{"formula": "KBaZn2As2 (potassium barium zinc arsenide)", "sg": "No. 194", "xc": "r2SCAN meta-GGA", "shear modulus [GPa]": 28, "Young's modulus [GPa]": 67}